{"formula": "ScTc2U", "sg": "No. 123", "xc": "r2SCAN", "NN U–Tc separation [angstrom]": 2.76, "NN Sc–Tc separation [angstrom]": 2.96}
{"formula": "LiNSeTh", "sg": "No. 166", "xc": "r2SCAN + SOC", "r2SCAN band gap with spin-orbit coupling [eV]": 2.00}
{"formula": "Y3AuGa3", "sg": "C2/m", "xc": "r2SCAN", "real part of the relative permittivity at 633 nm": -0.50, "dielectric loss factor ε″ at 633 nm wavelength": 14}
{"formula": "Ce3Ni13B2", "sg": "P6/mmm", "xc": "r2SCAN", "2p-projected electron count per B site in the occupied bands": 2.6, "occupied B 2p band center relative to the Fermi level [eV]": -4.42}
{"formula": "Cd2SeTe", "sg": "No. 115", "xc": "r2SCAN+rVV10", "energy separation between the two highest valence bands [eV]": 0.00}
{"formula": "H2Mn3O16P4Pb2", "sg": "No. 14", "xc": "r2SCAN+U", "C46 [GPa]": -5.8}
{"formula": "C16H12FeN6S4", "sg": "No. 14", "xc": "r2SCAN", "mean Fe spin moment together with the spin it induces in its surroundings [μ_B]": 4.1}
{"formula": "RbCoNpN3", "sg": "P-1", "xc": "r2SCAN", "E_f [eV per atom]": -0.7}
{"formula": "tungsten dinitride", "sg": "No. 227", "xc": "HSE06", "calculated band gap [eV]": 1.4}
{"formula": "ErNiSi2", "sg": "No. 63", "xc": "r2SCAN", "average Bader volume per Er atom [Å^3]": 15.0, "average Bader volume per Ni atom [Å^3]": 14.7, "average Bader volume per Si atom [Å^3]": 16.7}
{"formula": "C25H24AgN8O3P", "sg": "P1", "xc": "r2SCAN+rVV10", "electron density-of-states effective mass [m₀]": 9.5, "300 K effective density of conduction-band states NC [cm⁻³]": 7.4e+20, "ΔE to next CB [eV]": 0.04, "hole DOS mass mdh [m₀]": 17, "hole effective density of states (Nv) at 300 K [cm⁻³]": 1.8e+21, "energy separation between the two highest valence bands [eV]": 0.15}
{"formula": "AuGa", "sg": "Pnma", "xc": "r2SCAN", "NN Au–Ga separation [angstrom]": 2.61}
{"formula": "BaP2S8U", "sg": "No. 135", "xc": "r2SCAN+rVV10", "electron density-of-states effective mass [m₀]": 8.2, "300 K effective density of conduction-band states NC [cm⁻³]": 5.9e+20, "energy difference from the first conduction band to the next with the same spin [eV]": 0.00, "separation between the spin-up and spin-down conduction band minima [eV]": 0.88, "effective mass of a hole (m*h) [m₀]": 13, "hole DOS mass mdh [m₀]": 7.6}
{"formula": "AlHf2Mo", "sg": "No. 225", "xc": "r2SCAN", "density of states at the Fermi level [per eV per atom]": 0.56}
{"formula": "C24H16Cl2Cu2N2O2", "sg": "No. 2", "xc": "HSE06", "calculated band gap [eV]": 2.0}
{"formula": "Cl6CuRbSb", "sg": "No. 1", "xc": "r2SCAN+rVV10", "electron density-of-states effective mass [m₀]": 13, "300 K effective density of conduction-band states NC [cm⁻³]": 1.2e+21, "energy difference from the first conduction band to the next with the same spin [eV]": 2.27, "effective mass of a hole (m*h) [m₀]": 11, "hole DOS mass mdh [m₀]": 8.8, "hole effective density of states (Nv) at 300 K [cm⁻³]": 6.6e+20}